Calculations on interstitial B at the Σ3 (112)[1-10] symmetric tilt grain boundary in CsCl-type RhAl (one solute atom per 0.87 nm²) with RPBE (remark: not checked against measurements) yield a Rice-Wang change in the work of separation per solute atom (negative if embrittling) (solute at its most stable site on either fracture surface) of -1.32 eV.
Calculations on a 3-atom Rh cluster on α-cristobalite SiO2(101) with 4.9 Cl per nm² (lowest heaped or upright form) with r2SCAN+rVV10 (remark: the heaped form may be barely stable, or a saddle) yield a shortest Rh-Rh distance within the cluster of 2.35 Å, a shortest distance to a surface Cl atom of 2.46 Å, a net Bader charge on the cluster of 0.01 e, a net Hirshfeld spin moment on the cluster of 3.0 μB and an adhesion energy against the free cluster frozen in this shape (positive if bound) of 1.27 eV.
With DFT (LDA), we obtain for Zr-alloyed CaTiO₃ perovskite with 5 Zr on the Ti sublattice per 8 formula units (1 SQS cell, stress = 0) (remark: not checked against measurements) an energy relative to 0.375 perovskite CaTiO3 + 0.625 perovskite CaZrO3 of 73.1 meV per formula unit.
Calculations on a surface N atom (bonded to 5 Ti, and to Si of the adsorbate; level with the adsorbate-free surface's top heavy atom) beside intact adsorbed SiH4 on bare TiN(100) (coverage 0.86 per nm²) with r2SCAN ΔSCF on r2SCAN+rVV10 geometries (remark: its lab check passed, but had no case like this) yield a core-level N 1s binding energy (from the Fermi level, calibrated to one measured line) of 397.52 eV, a core-level N 1s binding-energy shift (relative to the substrate's own line) of 0.30 eV, an initial-state part of the N 1s shift (relative to the substrate's own line) of 0.02 eV and a final-state (screening) part of the N 1s shift (relative to the substrate's own line) of 0.28 eV.